First-principles data

When triclinic Lu3YS8 (P1, No. 1) is calculated with HSE, the calculated band gap is 2.88 eV.

When TaFeIrZn (F-43m) is calculated with sX-LDA (remark: doubtful), the calculated band gap is 0.94 eV.

We ran optB86b-vdW on hexagonal Sr3BPO3 (P6_3/mmc, No. 194) and found that its calculated band gap is 2.06 eV.

When tetragonal PdPtRhNb (I-4m2, No. 119) (constrained to the NbRhPtCu lattice) is calculated with HSE, the calculated band gap is 0.00 eV.

When tetragonal CdBeO2 (I-42d, No. 122) (under 12 GPa pressure) is calculated with GW (G0W0 from r2SCAN), the calculated band gap is 3.34 eV.

When orthorhombic AlLiSi2O6 (C222, No. 21) is calculated with HSE, the calculated band gap is 6.85 eV.

We ran HSE on monoclinic Zn2HgCd3Te6 (Cm, No. 8) ((100) plane strained biaxially by +1%) and found that its calculated band gap is 1.28 eV.

When orthorhombic Al4ScP3Se3 (Pmm2, No. 25) is calculated with HSE, the calculated band gap is 1.35 eV.